Computed values

Crystal; Case; Theory; Remark; Result
clean bixbyite In2O3(111) surface; Cl atom (bonded to Hf, and to In of the surface) of intact adsorbed HfCl4, at a coverage of 0.56/nm²; r2SCAN+rVV10; "partly dissociated, with a bond stretched by over 18%; at best metastable, as a reacted form is lower"; "internuclear distance of the chlorine-hafnium bond 2.88 Å; r(Cl_ads–In_surf) 2.66 Å; height along the surface normal, measured from the adsorbate-free slab's topmost heavy atom 0.9 Å"
bare diamond(100), with symmetric dimers (2×1); Cl atom (bonded to Hf, and to C of the surface) of intact adsorbed HfCl4, coverage 0.99 per nm²; r2SCAN+rVV10; a lower magnetic state wasn't used; "internuclear distance of the chlorine-hafnium bond 2.70 Å; r(Cl_ads–C_surf) 1.84 Å; height along the surface normal, measured from the adsorbate-free slab's topmost heavy atom 1.8 Å"